First-principles data

- gas-phase dissociative electron attachment e⁻ + MgCpCl → MgCl⁻ + Cp: r²SCAN-D4//ωB97X-D3(BJ) (remark: not checked against measurements) reaction threshold energy from thermochemistry at 0 K 2.05 eV
- gas-phase abstraction Ru(chd)(CO)3 + Br → Ru(cyclo[CH2CHCHCHCHCH])(CO)3 + HBr, chd: 1,3-cyclohexadiene: ωB97M-V//ωB97X-D3(BJ) (remark: this method missed its lab check on activation energies; the saddle lies below the separated products) enthalpy of activation at 298 K (doublet pathway, from separated reactants) -5.4 kJ/mol
- w-AlN, Os_Al center, total spin moment of 2 μB in the -1 charge state and 3 μB in the -2 charge state: r2SCAN meta-GGA (remark: one vibration describes it poorly; such values missed their lab check) dimensionless Huang–Rhys coupling constant S for the defect relaxing in charge state -1 from its charge -2 geometry 59, effective mode energy in charge state -1, one-dimensional -1/-2 configuration coordinate 12 meV, dimensionless Huang–Rhys coupling constant S for the defect relaxing in charge state -2 from its charge -1 geometry 72, effective mode energy in charge state -2, one-dimensional -1/-2 configuration coordinate 16 meV
- fully strained Si0.5Ge0.5 epilayer on (001)-oriented silicon, Ge atom (bonded to 3 Si at 2.37 to 2.41 Å and 1 Ge at 2.44 Å; 3.8 Å from the defect's centre; 4.9 Å into the Si0.5Ge0.5 from the interface) at a Ge vacancy (charge -1; spin moment 1 μB; 2.1 Å into the Si0.5Ge0.5 from the interface) in a stack: PBEsol ΔSCF on HSE06 geometries (remark: atoms' shifts narrowly missed their lab check; one small model of the interface; the mean of any spin-split line) Ge 2p XPS peak shift towards higher binding energy from the mean peak position inside defect-free Si0.5Ge0.5 -0.30 eV
- reaction Rh(cod)(Cp)* → Rh(cyclo[CH2CH2CHCHCH2CHCHCH])(Cp)* + H* on Rh(211) precovered with 7.3 CO per nm², 1.78 nm² cell, cod: 1,5-cyclooctadiene: optB88-vdW//rev-vdW-DF2 (remark: the same calculation in rev-vdW-DF2 missed its lab check on clean surfaces' barriers; the barrier may be far too high, as the path may not begin at the reactant's lowest pose) transition-state energy referenced to the vapour-phase reactant -0.92 eV, change in transition-state energy from the clean surface, with both energies relative to the gas 1.64 eV
- PtAl2 (Fm-3m, cubic), free-standing wire, 0.46 nm across and running along [110],, longitudinal transport at 300 K, one 4-atom Al3Pt unit per period: r2SCAN meta-GGA (remark: not checked against measurements; another spin state competes) ballistic conductance for a Fermi level shift of -0.2 eV 2.13 G₀, ballistic conductance for a Fermi level shift of -0.1 eV 3.59 G₀, ballistic conductance for a Fermi level shift of +0.1 eV 3.93 G₀, ballistic conductance for a Fermi level shift of +0.2 eV 2.59 G₀
- a-InGaZnO4 (cooling rate 3 K/ps), O atom (bonded to 1 Ga and 3 Zn; 3.00 Å from the defect) at an O vacancy holding one H (charge -1; as H on metal; the missing O was bonded to 2 In and 1 Zn; nearest metals In at 1.8 Å, In at 1.9 Å, Zn at 2.2 Å, Ga at 3.3 Å and Zn at 3.5 Å): r2SCAN meta-GGA (remark: such values missed their lab check; a learned potential made the glass; it may ionize in a larger cell; metals trap two of the electrons, and in HSE06 such forms are almost never as stable as charge +1) ¹⁷O quadrupole coupling constant (C_Q) -3.03 MHz, EFG asymmetry parameter η 0.79
- Ti2N (P4_2/mnm, tetragonal), Bi_N center, element-rich limits at μ_i = μ_i(pure element) or where a vacancy formation energy reaches zero, other compounds neglected: optB86b-vdW on r²SCAN geometries (remark: not checked against measurements) dissolution energy of Bi from bulk Bi (Ti-rich) 6.57 eV, dissolution energy of Bi from bulk Bi (N-rich) 10.92 eV
- Ru(acac)2(CO)2* → Ru(acac)2(CO)* + CO* step on ruthenium (10-15) bearing 8.9 adsorbed H atoms per nm², 1.69 nm² cell, acac: acetylacetonate: r²SCAN+rVV10//rev-vdW-DF2 (remark: the same calculation in rev-vdW-DF2 missed its lab check on clean surfaces' barriers; any barrier to entering the layer is left out) transition-state energy referenced to the vapour-phase reactant -3.21 eV
- amorphous In-Zn-O with In:Zn = 2:1, Zn atom (neighbours O at 1.96, 2.00, 2.06 and 2.14 Å; H at 1.67 Å; nearest metal In at 3.00 Å; 1.67 Å from the defect) at interstitial H (charge -1; as H on metal; nearest metals Zn at 1.7 Å, In at 1.9 Å, In at 2.7 Å, In at 3.1 Å and In at 3.2 Å): HSE06 on r²SCAN geometries (remark: such values missed their lab check; a learned potential made the glass; usually not the lowest form at this charge; the sign means little, as η is near 1) ⁶⁷Zn quadrupole coupling C_Q (eQV_zz/h) 9.8 MHz, EFG asymmetry parameter η 0.96
- the gas-phase protolysis WOF4 + HBr → WOBrF3 + HF: ωB97X-D3(BJ) reacting W-F bond length in reactant 1 1.85 Å, Mayer bond order of the first reactant's reacting tungsten–fluorine bond 1.02, W Hirshfeld charge (first reactant) 1.01 e, length of the reacting H–Br bond in the second reactant 1.42 Å, MBO of the reacting H–Br bond in reactant 2 0.99
- the reaction Cu(cyclo[CH2CH2CHCHCH2CHCHCH])* → Cu* + cyclo[CH2CH2CHCHCH2CHCHCH]* on Al/Cu-terminated θ-CuAl2(101): rev-vdW-DF2 (remark: the saddle has no imaginary mode on a rigid slab; the surface itself rearranges) TS Cu···C distance (bond cleavage) 3.82 Å, net Bader charge of the adsorbate at the transition state -2.04 e, ZPE correction to the forward barrier 0.01 eV